DFT results

SevenNet-0 (machine-learned potential) predicts that a neutral v_{Ni} center in TaNi4P2 in P42/mnm (28-atom cell, from the pure elements) has a defect formation energy of 0.34 eV. LDA gives a neutral Ni_{Zr} center in ZrNi3Ge2Si2 in Pm (32-atom cell, from the pure elements) (remark: doubtful: it includes the strain energy of another functional's geometry) a defect formation energy of 1.83 eV. PET-OMat-S (machine-learned potential) gives a neutral Va_{Cl} center in CsCrVCl6 in P312 (27-atom cell, from the pure elements) a defect formation energy of 2.77 eV. PBEsol gives a neutral Cu vacancy in PtPd4Cu4 in I4/mmm (27-atom cell, from the pure elements) a defect formation energy of 1.61 eV. r²SCAN+rVV10 gives a neutral Mn_{Mo} center (site 1 of 3) in Nb6Mo5Mn in Immm (24-atom cell, from the pure elements) a defect formation energy of 0.43 eV. r2SCAN gives a neutral Al_{Pt} center (next to 1 Al, 2 Ge, 4 Pt and 4 Sc) in Sc2Pt4AlGe in Amm2 (24-atom cell, from the pure elements) a defect formation energy of 1.12 eV. MACE-MPA-0 (machine-learned potential) gives a neutral v_{Pd} center (site 3 of 4) in MgHf2Pd9 in P4/mmm (24-atom cell, from the pure elements) a defect formation energy of 2.19 eV. LDA predicts that a neutral v_{Nb} center (14-fold site) in martensitic NbCo2Sn (32-atom cell, from the pure elements) (remark: doubtful: it includes the strain energy of another functional's geometry) has a defect formation energy of 1.22 eV.